DFT results

When Li$_{2}$MnF$_{6}$ (#163) is calculated with PBEsol+U, the net magnetization is 0.33 μB per atom.
When Cu2ScAlO4 (P-3m1) is calculated with SevenNet-0 (machine-learned potential) (remark: without LO-TO splitting), the ω$_{max}$(Γ) is 733 cm^-1.